Computed values

Crystal & Symmetry & Case & Theory & Remark & Result \\
\hline
polar orthorhombic (Pca21) Hf0.5Zr0.5O2 & - & (111) film at 0% biaxial strain, one quasi-random Hf16Zr16O64 cell & r2SCAN+rVV10 & - & effective CN of Hf 6.8; average bond length l_av of Hf 2.133 Å; effective CN of Zr 6.8; average bond length l_av of Zr 2.145 Å; effective CN of O 3.4; average bond length l_av of O 2.138 Å \\
bare Cu(100) & - & ordered monolayer of the alkyne C20H38 (R-C≡CH → RCC* + ½ H2, R = octadecyl) & optB88-vdW on rev-vdW-DF2 geometries & this kind of calculation missed its lab check & molecular areal density of lowest energy per molecule (candidates 3.94, 4.51 and 5.26) 3.94 molecules/nm² \\
reactant complex (RC) for MoOF₄ + Si(OCH₃)(OSiH₃)₃ → MoO(CH₃O)F₃ + SiF(OSiH₃)₃ in the gas phase & - & singlet; second reactant: a molecular model of a methoxy group; surface modeled: silica & ωB97X-D3(BJ) & - & entropy change from the isolated reactants at 298 K and 1 bar -202.2 J/(mol K); net charge of the first reactant fragment from Hirshfeld population analysis -0.04 e \\
amorphous InGaZnO₄ cooled from the melt at 3 K/ps & - & In atom (bonded to 4 O at 2.02 to 2.18 Å), undefected host, quenched structure no. 2 & r2SCAN with semicore states & such values missed their lab check, which had only other elements; a learned potential made the glass & ¹¹⁵In C_Q -437 MHz \\
reaction CH3C(CH2)CHC(CH2)(CH3)O* → dmpd* + O* on Ru(10-15) & - & dmpd: 2,4-dimethylpentadienyl & rev-vdW-DF2 & - & breaking C-O bond distance at the TS 1.99 Å; imaginary frequency of the transition state (magnitude, rigid slab) 370 1/cm; net atomic Bader charges summed over the adsorbate in the transition state -1.03 e; zero-point vibrational energy correction to the forward reaction barrier -0.06 eV \\
indium zinc oxide (amorphous, 1 In per 2 Zn) & - & 11 O atoms (those within 4 Å of the defect) at an O vacancy (charge +2; the missing O was bonded to 1 In and 3 Zn; nearest metals Zn at 2.0 Å, Zn at 2.2 Å, In at 2.4 Å, Zn at 2.7 Å and Zn at 3.3 Å) & r2SCAN & not checked against measurements; a learned potential made the glass; includes a lasting rearrangement of the glass; without the cell's charged background, about 0.2 eV higher per unit of positive charge & initial-state contribution to the mean oxygen 1s binding-energy shift from the same atoms in the absence of the defect 0.12 eV \\
Al,Si-codoped t-Hf₀.₅Zr₀.₅O₂ (P42/nmc) with 6.25% Al and 3.12% Si on the cation sublattice and 1.56% of O sites vacant for charge compensation & - & zero external stress, random alloy modelled by one Zr₁₅Hf₁₄Al₂SiO₆₃ SQS & r2SCAN+rVV10 & this method missed its lab check; the polar phase is strongly distorted; the tetragonal cell is distorted, and is tetragonal only on average & relative energy with respect to the ferroelectric Pca2_1 phase -37.6 meV per formula unit \\
slab model of the orthorhombic Pca21 ZrO₂ (001) surface (free-standing, 3 cation layers) & - & polar direction c, 27 Å² surface cell with 1 F⁻ attached to the positive face and 1 O exchanged for F on the negative face & one-shot HSE06 on r2SCAN+rVV10 orbitals and geometries & not checked against measurements; the k-mesh can miss a band edge & electron affinity from the bulk CBM at the positive polar surface 1.88 eV; bulk-referenced electron affinity (negative polarization face) 3.25 eV \\
bare TiN(100) slab & - & reaction [C2H3O2]* + Mo(MeCp)(CO)2(NO) → [C2H3O2]Mo(MeCp)(CO)(NO)* + CO (Mo(MeCp)(CO)2(NO) = dicarbonyl(methylcyclopentadienyl)(nitrosyl)molybdenum) at a full inhibitor layer of acetic acid (bound by AcOH → C2H3O2* + ½ H2; 5.6 per nm²), supercell area of 1.78 nm² & r2SCAN+rVV10 & not checked against measurements; a higher saddle may lie on the way; an unconfirmed saddle; other bonds change too & ΔE_TS (vs. separated reactants) 1.74 eV; activation energy E_a referenced to the adsorbed state 2.25 eV \\
the gas-phase dissociation NtBu → (CH3)2CN + CH3 & - & parent molecule: tert-butylnitrene & r2SCAN-D4//ωB97X-D3(BJ) & not checked against measurements & bond dissociation energy at 0 K 0.61 eV \\
NH2 adsorbed on bare In0.5Ga0.5As(110) & - & coverage 0.69 per nm², intact & r2SCAN+rVV10 & the alloy is an ordered stand-in & adsorbate net charge from Bader analysis -0.54 e; VL shift upon adsorption -0.10 eV; magnitude of the net Hirshfeld spin moment on the adsorbate 0.02 μ_B \\
HCOOH* → HCO* + OH* on Mo(110) precovered with 5.3 Cl atoms/nm² & - & A = 1.12 nm² & rev-vdW-DF2 & not checked against measurements; the layer rearranges into a higher form than its reference, and a lower one may exist & energy change of the surface reaction, each species adsorbed on its own -1.40 eV \\
Ir(cyclo[C(CHCH₃)CHCHCHCH]) on the Ir(211) surface & - & - & RPBE//rev-vdW-DF2 & the same calculation in rev-vdW-DF2 missed its lab check & reaction energy of formation from solid iridium, gaseous CH₄ and gaseous H₂ 6.85 eV \\
wurtzite AlN with Zn on 8.33% of the cation sites and V on 4.17% of the cation sites & - & stress-free, one quasi-random Al42Zn4V2N48 cell, uniform polarization reversal through the layered hexagonal structure & r2SCAN+rVV10 & - & mean anion displacement relative to the cations 1.186 Å; anion effective charge Z_eff averaged over its displacement -2.96 e \\
pristine C54-TiSi₂(001) & - & reaction SiMe3(NMe2) → SiMe3* + NMe2* (with further changes of bonds; SiMe3(NMe2) = (dimethylamino)trimethylsilane), supercell area of 1.57 nm² & r2SCAN+rVV10 & the slab has a lower form & transition-state Bader charge of the reacting Ti atom 1.41 e; transition-state Bader charge of the reacting Si atom 2.44 e; transition-state Bader charge of the reacting N atom -1.39 e \\
H2 adsorbed on Al/Ni-terminated NiAl(110) precovered with 8.5 O per nm² & - & 0.94 nm² cell & rev-vdW-DF2 & - & q_ads (Bader) 0.00 e; adsorption-induced work function shift Δφ -0.04 eV; maximum harmonic vibrational wavenumber of the adsorbate 4260 1/cm \\
an isolated pair of neutral Mg atoms & - & lowest electronic state found, relative to the separate atoms & scalar-relativistic LDA & not checked against measurements & V(r = 1.4 Å) 11.90 eV; V(r = 1.5 Å) 9.431 eV; V(r = 1.6 Å) 7.527 eV; V(r = 1.8 Å) 4.816 eV; V(r = 2 Å) 2.878 eV; V(r = 2.2 Å) 1.564 eV \\
Al₂Cl₆ → AlCl₃ + AlCl₃ (gas phase) & - & - & ωB97M-V//ωB97X-D3(BJ) & not checked against measurements & bond dissociation energy at 0 K 1.34 eV \\
the gas-phase dissociative electron attachment e⁻ + CoH(chd) → Co(chd) + H⁻ & - & chd: 1,3-cyclohexadiene & ωB97M-V//ωB97X-D3(BJ) & not checked against measurements; a ground state's spin is unsure & reaction threshold energy from thermochemistry at 0 K 2.49 eV \\
reactant complex of the gas-phase ligand exchange Pt(acac)2 + BH3 → PtH(acac) + BH2OC(CH3)(CHC(CH3)(O)) & - & singlet; acac: acetylacetonate & ωB97M-V//ωB97X-D3(BJ) & not checked against measurements & 298 K enthalpy referenced to the isolated reactants -62.3 kJ mol⁻¹ \\
polar orthorhombic (Pca21) Hf0.5Zr0.5O2 with Sc on 6.25% of the cation sites and compensating vacancies on 1.56% of the O sites & - & (111) film at -2% biaxial strain, one quasi-random Hf15Zr15Sc2O63 cell, uniform polarization reversal through the tetragonal structure & LDA & the same calculation in r2SCAN+rVV10 missed its lab check; real films switch at far lower fields & E_c (intrinsic, max. path slope, forward) 9.3 MV/cm; intrinsic coercive field from the maximum slope of the switching path, backward 8.9 MV/cm \\
the reaction RuF2* → RuF* + F* on Ru/Si-terminated CsCl-type RuSi(110) & - & - & RPBE//rev-vdW-DF2 & - & activation energy (E_a) relative to the adsorbed reactant state 0.21 eV \\
LuNi₂Al₃ & P6/mmm, no. 191 & structure optimized with r2SCAN & PBEsol & - & a-axis ρ₀λ figure of merit in the constant-mean-free-path approximation 17.6 ×10⁻¹⁶ Ω m²; resistivity–mean free path product for transport along c, constant-λ approximation 13.0 ×10⁻¹⁶ Ω m²; ρλ (constant λ, from direction-averaged σ) 15.8 ×10⁻¹⁶ Ω m² \\
wurtzite GaN with 33.3% Er on the cation sublattice & - & zero external stress, random alloy modelled by one Ga₃₂Er₁₆N₄₈ SQS, no domain walls & r2SCAN & the same calculation in r2SCAN+rVV10 missed its lab check & piezoelectric coefficient d33 14.3 pm/V; piezoelectric coefficient d31 -6.1 pm/V; piezoelectric coefficient d15 -4.6 pm/V; clamped-film piezoelectric coefficient d33,f along c 7.82 pm/V \\
supported Nb_6 cluster on a single layer of WSe₂ & - & lowest-energy geometry found, no chemical reaction with the support & r2SCAN+rVV10 & this method missed its lab check; the program warned about an electronic state & energy to remove one atom from the cluster as an isolated adatom 3.53 eV \\
Zn₂SiO₄ glass & - & reaction Si-O + HF → Si-F + H-O of one molecule with one Si-O bond, reaction at Si in 4-fold O coordination, cleaving a representative 1.61 Å bond to O that is linked to 1 Si and 2 Zn at 130° and 139° to the cleaved bond & PBE0-D3(BJ) on r2SCAN+rVV10 geometries & a learned potential made the glass; the molecule splits at another bond first; the attacked bond doesn't fully break & computed E_g (supercell, Γ, product state) 4.88 eV \\
wurtzite ZnO with Be on 4.17% of the cation sites & - & stress-free, one quasi-random Zn46Be2O48 cell & HSE06 & not checked against measurements & longitudinal wave velocity along the c axis at constant electric displacement 6.56 km s⁻¹ \\
amorphous Ta₂O₅ with 4.7 OH per 100 Å² of surface & - & reaction [C4H9O3P]H* + Hf(NMe2)4 → [C4H9O3P]Hf(NMe2)3* + HNMe2 (Hf(NMe2)4 = tetrakis(dimethylamido)hafnium) at a full inhibitor layer of butylphosphonic acid (bound by BuPO3H2 + OH* → PC4H10O3* + H2O; 4.7 per nm²), in-plane cell area 1.27 nm², pressure of the gas 10 Pa & transition-state theory on r2SCAN+rVV10 & not checked against measurements; an unconfirmed saddle; one patch of a glass that a learned potential made; the slab has a lower form; with estimated vibrations & Arrhenius E_a of the reaction from the adsorbed state at 250 °C 0.93 eV; log10 of the frequency factor for reaction of the adsorbed molecule in s⁻¹ at 250 °C 10.9; log k (base 10, k in s⁻¹) for the surface reaction from the adsorbed state at 250 °C 1.9; log10 of the reaction probability per surface collision at 250 °C -11.6 \\
an isolated pair of neutral Al and La atoms & - & lowest electronic state found, classical scattering by the repulsive part of the potential, La striking Al at rest, by laboratory energy & scalar-relativistic r2SCAN & not checked against measurements & nuclear stopping cross section at 615 eV 753 eV Å²; nuclear stopping cross section at 1844 eV 1250 eV Å²; nuclear stopping cross section at 6148 eV 2050 eV Å²; nuclear stopping cross section at 18445 eV 2920 eV Å² \\
single gas-phase pair of neutral K and Sr atoms & - & head-on approach along the lowest potential curve found, at the stated c.m. energy & scalar-relativistic Hartree-Fock & not checked against measurements & closest-approach distance at 1000 eV 0.551 Å; closest-approach distance at 3000 eV 0.3772 Å \\
sinoite (disilicon dinitride oxide) & - & C–H defect pair (C_N–Hᵢ), charge -1, spin 1/2, about C1 symmetry, nucleus: Si with 1 O at 1.64 Å, 2 N at 1.73 to 1.74 Å and 1 C at 1.78 Å, 2.44 Å from the atom with the most spin & HSE06 & this charge is never the stable one; the isotropic part lacks core polarization & ²⁹Si principal hyperfine coupling constant (smallest in magnitude) 1.05 MHz; intermediate-magnitude principal value of the ²⁹Si hyperfine tensor 1.99 MHz; largest-magnitude principal value of the ²⁹Si hyperfine tensor -10.2 MHz \\
added Zn atom in a-LaAlO₃ & - & E_F at midgap & r2SCAN & not checked against measurements; a learned potential made the glass & ground-state charge state 2 e \\